DFT results

InO6SbZn2 in No. 146 | derived from HSE06, and from the study of doping limits (r2SCAN, against HSE06's band edges) | span between the two doping limits: 1.39 eV
Li2NO2P in No. 36 | derived from HSE06, and from the study of doping limits (r2SCAN+rVV10, against HSE06's band edges) | span between the two doping limits: 3.31 eV
magnesium tetraboride (MgB4) in No. 62 | derived from HSE06, and from the study of doping limits (r2SCAN, against HSE06's band edges) | span between the two doping limits: 2.43 eV
AlCdSbTe in No. 160 | derived from HSE06, and from the study of doping limits (r2SCAN, against HSE06's band edges) | span between the two doping limits: 1.17 eV
Ca2Ti3O8 in C2/m | derived from HSE06, and from the study of doping limits (r2SCAN, against HSE06's band edges) | span between the two doping limits: 3.00 eV
CaSnSr in No. 62 | derived from HSE06, and from the study of doping limits (r2SCAN+rVV10, against HSE06's band edges) | span between the two doping limits: 2.10 eV
ScSe3Si in No. 162 | derived from HSE06, and from the study of doping limits (r2SCAN+rVV10, against HSE06's band edges) | span between the two doping limits: 1.69 eV
CdCu2S2SiTe2 in No. 42 | derived from HSE06, and from the study of doping limits (r2SCAN+rVV10, against HSE06's band edges) | span between the two doping limits: 0.75 eV
C40 molybdenum disilicide | derived from HSE06, and from the study of doping limits (r2SCAN, against HSE06's band edges) | span between the two doping limits: 2.04 eV
Ga4In2O9 in No. 165 | derived from HSE06, and from the study of doping limits (r2SCAN, against HSE06's band edges) | span between the two doping limits: 3.26 eV
CdHg2Te3 in No. 9 | derived from HSE06, and from the study of doping limits (r2SCAN+rVV10, against HSE06's band edges) | span between the two doping limits: 1.20 eV
MgP2Zn2 in No. 164 | derived from HSE06, and from the study of doping limits (r2SCAN, against HSE06's band edges) | span between the two doping limits: 1.39 eV
defect chalcopyrite cadmium gallium telluride | derived from HSE06, and from the study of doping limits (r2SCAN+rVV10, against HSE06's band edges) | span between the two doping limits: 1.05 eV
Cd5ZnO6 in C2/m | derived from HSE06, and from the study of doping limits (r2SCAN, against HSE06's band edges) | span between the two doping limits: 2.13 eV
rutile SnO2 in P42/mnm | derived from HSE06, and from the study of doping limits (r2SCAN, against HSE06's band edges) | span between the two doping limits: 4.78 eV
stannite-type Cu2SiTe4Zn | derived from HSE06, and from the study of doping limits (r2SCAN, against HSE06's band edges) | span between the two doping limits: 0.46 eV
Ca3NF3 in Pm-3m | derived from HSE06, and from the study of doping limits (r2SCAN, against HSE06's band edges) | span between the two doping limits: 2.51 eV
HgSe4Zn3 in No. 31 | derived from HSE06, and from the study of doping limits (r2SCAN, against HSE06's band edges) | span between the two doping limits: 2.13 eV
AgAlCd2Te4 in No. 121 | derived from HSE06, and from the study of doping limits (r2SCAN, against HSE06's band edges) | span between the two doping limits: 0.95 eV
AsNdOZn in No. 166 | derived from HSE06, and from the study of doping limits (r2SCAN, against HSE06's band edges) | span between the two doping limits: 1.98 eV
CuGaHg2Te4 in No. 121 | derived from HSE06, and from the study of doping limits (r2SCAN, against HSE06's band edges) | span between the two doping limits: 0.53 eV
CdHgSSe in No. 160 | derived from HSE06, and from the study of doping limits (r2SCAN+rVV10, against HSE06's band edges) | span between the two doping limits: 1.58 eV
CuInSe4Zn2 in No. 82 | derived from HSE06, and from the study of doping limits (r2SCAN+rVV10, against HSE06's band edges) | span between the two doping limits: 0.94 eV
chalcopyrite silver gallium sulfide in No. 122 | derived from HSE06, and from the study of doping limits (r2SCAN, against HSE06's band edges) | span between the two doping limits: 1.78 eV
calcium nitride (Ca3N2) in No. 206 | derived from HSE06, and from the study of doping limits (r2SCAN, against HSE06's band edges) | span between the two doping limits: 2.53 eV
As26Ga27N in No. 1 | derived from HSE06, and from the study of doping limits (r2SCAN, against HSE06's band edges) | span between the two doping limits: 1.61 eV
CdGeN2 in Pna21 | derived from HSE06, and from the study of doping limits (r2SCAN, against HSE06's band edges) | span between the two doping limits: 1.98 eV
kesterite Ag2S4SiZn | derived from HSE06+D3, and from the study of doping limits (r2SCAN, against HSE06's band edges) | span between the two doping limits: 1.52 eV
CdTe3Zn2 in No. 9 | derived from HSE06, and from the study of doping limits (r2SCAN+rVV10, against HSE06's band edges) | span between the two doping limits: 2.27 eV
Be2CuGaTe4 in No. 82 | derived from HSE06, and from the study of doping limits (r2SCAN+rVV10, against HSE06's band edges) | span between the two doping limits: 0.96 eV
AlCuP2S6 in No. 146 | derived from HSE06, and from the study of doping limits (r2SCAN+rVV10, against HSE06's band edges) | span between the two doping limits: 0.23 eV
stannite CuGaSe4Zn2 in No. 121 | derived from HSE06, and from the study of doping limits (r2SCAN+rVV10, against HSE06's band edges) | span between the two doping limits: 0.99 eV